First-principles data

With r2SCAN+rVV10, we obtain for WF6 adsorbed on bare Ir(111) (coverage 0.98 per nm², intact) a shortest nonbonded distance from adsorbate F to surface Ir of 2.87 Å and a largest change in W-F bond length on adsorption of 0.016 Å.